{"formula": "Nb4CoSi", "sg": "P4/mcc", "xc": "DFT (r2SCAN)", "bulk modulus [GPa]": 200}
{"formula": "TbNb2N4", "sg": "Cmcm", "xc": "DFT (r2SCAN)", "bulk modulus [GPa]": 257}
{"formula": "thortveitite-type Er2Si2O7", "xc": "DFT (r2SCAN)", "bulk modulus [GPa]": 157}
{"formula": "Ba2F5", "sg": "Ibam", "xc": "r2SCAN+rVV10", "bulk modulus [GPa]": 66}
{"formula": "Ti2PtN", "sg": "Cmcm", "xc": "DFT (r2SCAN)", "bulk modulus [GPa]": 230}
{"formula": "Sc6Ga2O", "sg": "P-3m1", "xc": "r2SCAN+rVV10", "bulk modulus [GPa]": 87}
{"formula": "ordered Mg0.5Hg0.5SiAs2", "sg": "I-4", "xc": "r2SCAN+rVV10", "bulk modulus [GPa]": 69}
{"formula": "Cu2PdTe6", "sg": "P21/c", "xc": "r2SCAN+rVV10", "bulk modulus [GPa]": 27}
{"formula": "Si2ON2", "sg": "Cmc21", "xc": "DFT (r2SCAN)", "bulk modulus [GPa]": 136}
{"formula": "CaFe4B4", "sg": "P42/n", "xc": "DFT (r2SCAN)", "bulk modulus [GPa]": 157}
{"formula": "K2SiTe5", "sg": "I4/mcm", "xc": "DFT (r2SCAN)", "bulk modulus [GPa]": 19}
{"formula": "Ca7Pt24GeO48", "sg": "Cmmm", "xc": "DFT (PBEsol)", "bulk modulus [GPa]": 202}